First-principles data

When Th3Li2K3P4 (P-3m1, No. 164) is calculated with r2SCAN+rVV10, the ρ_calc is 4.42 g cm⁻³, the atomisation energy per atom is 4.32 eV/atom and the density of states at the Fermi level is 0.477 per eV per atom.